Computed values

1. CN4Nb4Ti (C2/m): SCAN density of electronic states g(E) within roughly 0.4 eV on either side of the Fermi level 0.401 states/eV per atom